Calculated properties

Crystal, Space group, Functional, Result, observed
tetragonal Th₂YAs₃, No. 139, r²SCAN, mass per unit volume 8.14 g/cc; formation energy ΔEcp relative to the most competing phases 8 meV per atom; cohesion energy 5.77 eV per atom; Fermi-level density of states 0.44 per eV per atom, -
K4Li2HgS4, I4/mmm, r2SCAN+rVV10, mass per unit volume 2.84 g/cc; cohesion energy 3.04 eV per atom, -
orthorhombic lead chloroiodide, No. 62, r2SCAN+rVV10, mass per unit volume 6.79 g/cc; formation energy ΔEcp relative to the most competing phases -6 meV per atom; cohesion energy 3.06 eV per atom, -
tetragonal GaCu₃Tl₂Se₄, No. 132, r²SCAN, mass per unit volume 7.39 g/cc; formation energy ΔEcp relative to the most competing phases 43 meV per atom; cohesion energy 3.27 eV per atom, -
Al2CrO4, Imma, r2SCAN+U+rVV10, mass per unit volume 4.16 g/cc; formation energy ΔEcp relative to the most competing phases 171 meV per atom, -
tetragonal Sn₂Ag₂Sr, No. 129, r²SCAN, mass per unit volume 7.04 g/cc; formation energy ΔEcp relative to the most competing phases 21 meV per atom; cohesion energy 3.17 eV per atom; Fermi-level density of states 0.39 per eV per atom, -
cubic Ni₃ZnO₄, No. 221, r²SCAN, mass per unit volume 6.90 g/cc; formation energy ΔEcp relative to the most competing phases 30 meV per atom; cohesion energy 4.60 eV per atom, -
cubic HfBa₂GeO₆, No. 225, r²SCAN, mass per unit volume 7.88 g/cc; formation energy ΔEcp relative to the most competing phases 44 meV per atom; cohesion energy 6.17 eV per atom, -
LaGd2Au2In, P-3m1, r²SCAN, mass per unit volume 10.27 g/cc; formation energy ΔEcp relative to the most competing phases 52 meV per atom; cohesion energy 4.29 eV per atom; Fermi-level density of states 0.46 per eV per atom, -
monoclinic Mn₂CaSrO₆, No. 11, r2SCAN+U, mass per unit volume 5.19 g/cc; formation energy ΔEcp relative to the most competing phases 42 meV per atom, -
LuNiGe2, Immm, GGA-PBE, mass per unit volume 9.09 g/cc; formation energy ΔEcp relative to the most competing phases -29 meV per atom; cohesion energy 4.73 eV per atom; Fermi-level density of states 0.37 per eV per atom, -
monoclinic TcVBr₂Cl₄, No. 12, r2SCAN+U+rVV10, mass per unit volume 3.68 g/cc; formation energy ΔEcp relative to the most competing phases -20 meV per atom, -
monoclinic Ni₃Ta, -, r²SCAN, mass per unit volume 12.36 g/cc; cohesion energy 5.82 eV per atom; Fermi-level density of states 0.43 per eV per atom, -
cubic AlFeSr₂O₆, No. 225, r2SCAN+U, mass per unit volume 5.44 g/cc; formation energy ΔEcp relative to the most competing phases 58 meV per atom; Fermi-level density of states 0.06 per eV per atom, -
rhombohedral MgLi₄N₂, No. 160, r²SCAN, mass per unit volume 2.06 g/cc; formation energy ΔEcp relative to the most competing phases 16 meV per atom; cohesion energy 3.09 eV per atom, -
trigonal tin dibromide, No. 164, r2SCAN+rVV10, mass per unit volume 4.57 g/cc; cohesion energy 2.92 eV per atom, "SnBr2 (Pnma): density = 4.92 g/cm³, cohesive energy = 2.71 eV per atom (heats of formation)"
monoclinic EuO₂H₂I, No. 11, r²SCAN, mass per unit volume 5.65 g/cc; formation energy ΔEcp relative to the most competing phases -31 meV per atom; cohesion energy 4.09 eV per atom; Fermi-level density of states 0.80 per eV per atom, -
orthorhombic NdTe₂Se, No. 63, optB86b-vdW, mass per unit volume 6.87 g/cc; formation energy ΔEcp relative to the most competing phases -25 meV per atom; Fermi-level density of states 0.18 per eV per atom, -
monoclinic Ni₂LiH₃, No. 15, r²SCAN, mass per unit volume 5.52 g/cc; cohesion energy 3.16 eV per atom; Fermi-level density of states 0.208 per eV per atom, -
La2Cr2O3Se2, I4/mmm, r²SCAN, mass per unit volume 6.19 g/cc; formation energy ΔEcp relative to the most competing phases 57 meV per atom; cohesion energy 5.62 eV per atom, -
trigonal CdCuNaS₂, No. 156, r²SCAN, mass per unit volume 4.36 g/cc; formation energy ΔEcp relative to the most competing phases 10 meV per atom; cohesion energy 3.19 eV per atom, -
cubic PtFeGe, No. 216, r²SCAN, mass per unit volume 10.56 g/cc; cohesion energy 4.99 eV per atom; Fermi-level density of states 0.671 per eV per atom, -
tetragonal Rh₆Pa₂B, No. 123, r²SCAN, mass per unit volume 13.01 g/cc; formation energy ΔEcp relative to the most competing phases 53 meV per atom; cohesion energy 6.65 eV per atom; Fermi-level density of states 0.47 per eV per atom, -
tetragonal Cd₂SrGe₂, No. 139, GGA-PBE, mass per unit volume 6.15 g/cc; formation energy ΔEcp relative to the most competing phases -2 meV per atom; cohesion energy 2.43 eV per atom; Fermi-level density of states 0.43 per eV per atom, "density = 6.28 g/cm³ (ThCr2Si2 type, X-ray density, X-ray diffraction)"